Within RPBE, fcc iridium (remark: not checked against measurements) is found to have a λep of 0.424, a transport EPC constant λtr of 0.477 and an ω_log of 17.0 meV. As measured, it has an electron–phonon coupling constant of 0.34 (by McMillan's formula).
Within r²SCAN, a missing nitrogen atom near the interface of Al₀.₅Ga₀.₅N coherently grown on GaN(0001) (6.2 Å into the GaN from interface 2, the N face, (000-1), of GaN against Al0.5Ga0.5N, at a site bonded to 4 Ga) (remark: one site in one model; the same calculation in HSE06 missed its lab check) is found to have an effective Hubbard correlation energy U of the defect at charge +2 of -0.03 eV, an effective Hubbard correlation energy U of the defect at charge +1 of 2.57 eV and an effective Hubbard correlation energy U of the defect at charge 0 of 0.15 eV.
The Y interstitial in diamond cubic elemental silicon (charge 0, spin 3/2, about Td symmetry, nucleus: Si with 4 Si at 2.35 to 2.36 Å, 8.07 Å from the atom with the most spin, mean of 24 alike) was studied in HSE (remark: the ground state is unsure; probably depends on the cell's size), where its atomic spin population (Voronoi partitioning) equals 0.007 electrons and its s-projected spin magnetization within the atom's PAW sphere equals 0.001 electrons.
heavily carbon-doped GaAs (F-43m, 1.4×10²¹ dopant atoms/cm³ on 6.25% of the arsenic sites) (periodic array of neutral dopants, at the undoped r2SCAN lattice, no spin-orbit coupling) was studied in TASK on r2SCAN geometries (remark: the same calculation in HSE06 missed its lab check), where its optical band gap widening equals 0.337 eV, its hole optical effective mass equals 0.444 mₑ and its plasma energy Ep without background dielectric screening equals 2.06 eV.